Simulation summary

Within r²SCAN, Ag2AsSbSe4 [Imma] is found to have a crystallographic density Dx of 6.686 g/cm^3, an average nearest-neighbour interatomic distance of 2.796 Å, a unit cell dimension a of 7.930 Å, a unit-cell edge length b of 8.078 Å, a unit-cell parameter c of 11.29 Å and an average of the 6 shortest interatomic distances from the Sb site of 2.859 Å.
Within r2SCAN+D3(BJ), HfZrTaS6 [R3] is found to have a crystallographic density Dx of 5.591 g/cm^3, an average nearest-neighbour interatomic distance of 2.488 Å, a unit cell dimension a of 6.129 Å, a unit-cell parameter c of 17.61 Å and an average of the 3 shortest interatomic distances from the S site of 2.520 Å.
Within r²SCAN, Pt2NiSn [P4/mmm] is found to have a crystallographic density Dx of 15.50 g/cm^3, an average nearest-neighbour interatomic distance of 2.776 Å, a unit cell dimension a of 3.945 Å, a unit-cell parameter c of 3.906 Å and an average of the 12 shortest interatomic distances from the Sn site of 2.780 Å.
Within PBEsol, cerium gallate (CeGaO3) [R-3c] is found to have a crystallographic density Dx of 7.434 g/cm^3, an average nearest-neighbour interatomic distance of 2.048 Å, a unit cell dimension a of 5.505 Å, a unit-cell parameter c of 13.16 Å and an average of the 3 shortest interatomic distances from the Ce site of 2.359 Å. Measurements on CeGaO3 (perovskite) find a density of 7.333 g/cm³ (from unit-cell volume).
the Mg-Co-Sn compound Mg2Co2Sn [P4/mbm] was studied in PBEsol, where its crystallographic density Dx equals 5.825 g/cm^3, its average nearest-neighbour interatomic distance equals 2.494 Å, its unit cell dimension a equals 6.258 Å, its unit-cell parameter c equals 4.152 Å and its average of the 4 shortest interatomic distances from the Sn site equals 2.471 Å.
Rb2NbCl6 [Fm-3m] was studied in r²SCAN, where its crystallographic density Dx equals 3.126 g/cm^3, its average nearest-neighbour interatomic distance equals 2.668 Å, its unit cell dimension a equals 10.04 Å and its mean distance between the Cl site and its first-shell neighbors equals 2.416 Å. In the lab, it shows a = 10.046 Å (K2PtCl6 type).
ZnAl2GeO6 [P4/mmm] was studied in r²SCAN, where its crystallographic density Dx equals 4.621 g/cm^3, its average nearest-neighbour interatomic distance equals 1.954 Å, its unit cell dimension a equals 3.666 Å, its unit-cell parameter c equals 7.700 Å and its average of the 12 shortest interatomic distances from the Al site equals 2.654 Å.
Within PBEsol, manganese cobalt germanide (MnCo2Ge) [Fm-3m] (+1.5% biaxial strain parallel to (001)) is found to have a crystallographic density Dx of 8.912 g/cm^3, an average nearest-neighbour interatomic distance of 2.459 Å, a smallest first-neighbour distance of germanium of 2.459 Å, a maximum first-shell bond length around germanium of 2.459 Å and a relative change in the (001) interplanar spacing of -1.714 %.
Within HSE06, ordered CdS0.5Se0.5 [C2/m] is found to have a crystallographic density Dx of 6.442 g/cm^3 and an average nearest-neighbour interatomic distance of 2.770 Å.
the Hf-Rh-Ni compound HfRh5Ni2 [I4/mmm] was studied in r²SCAN, where its crystallographic density Dx equals 12.32 g/cm^3, its average nearest-neighbour interatomic distance equals 2.590 Å, its unit cell dimension a equals 3.846 Å, its unit-cell parameter c equals 14.77 Å and its average of the 12 shortest interatomic distances from the Hf site equals 2.751 Å.
lanthanum palladium silicide (LaPdSi2) [Cmcm] was studied in r²SCAN, where its crystallographic density Dx equals 6.356 g/cm^3, its average nearest-neighbour interatomic distance equals 2.645 Å, its unit cell dimension a equals 4.349 Å, its unit-cell edge length b equals 17.08 Å, its unit-cell parameter c equals 4.242 Å and its mean distance between the Si site and its first-shell neighbors equals 2.456 Å.
barium zinc oxide (Ba6Zn5O15) [R32] was studied in r²SCAN, where its crystallographic density Dx equals 6.001 g/cm^3, its average nearest-neighbour interatomic distance equals 2.141 Å, its unit cell dimension a equals 9.982 Å, its unit-cell parameter c equals 13.38 Å and its average of the 6 shortest interatomic distances from the Zn site equals 2.051 Å.
the Ru-Pt compound Ru4Pt3 [Imm2] was studied in PBEsol, where its crystallographic density Dx equals 16.74 g/cm^3, its average nearest-neighbour interatomic distance equals 2.641 Å, its unit cell dimension a equals 2.697 Å, its unit-cell edge length b equals 3.827 Å, its unit-cell parameter c equals 19.02 Å and its average of the 12 shortest interatomic distances from the Ru site equals 2.693 Å.
francium copper silver arsenide (Fr3CuAg2As2) [C2/m] was studied in HSE06, where its crystallographic density Dx equals 6.580 g/cm^3, its average nearest-neighbour interatomic distance equals 2.966 Å, its unit cell dimension a equals 11.35 Å, its unit-cell edge length b equals 6.663 Å, its unit-cell parameter c equals 8.277 Å and its β angle of the conventional unit cell equals 117.7 degrees.
Within r²SCAN, Al3AsInN3 [P3m1] is found to have a crystallographic density Dx of 4.547 g/cm^3, an average nearest-neighbour interatomic distance of 1.996 Å, a unit cell dimension a of 3.396 Å, a unit-cell parameter c of 11.44 Å and an average of the 4 shortest interatomic distances from the N site of 2.038 Å.
Within r²SCAN, copper lead hydride (CuPbH6) [R-3m] is found to have a crystallographic density Dx of 6.303 g/cm^3, an average nearest-neighbour interatomic distance of 1.687 Å, a unit cell dimension a of 4.389 Å, a unit-cell parameter c of 13.11 Å and an average of the 6 shortest interatomic distances from the Cu site of 1.561 Å.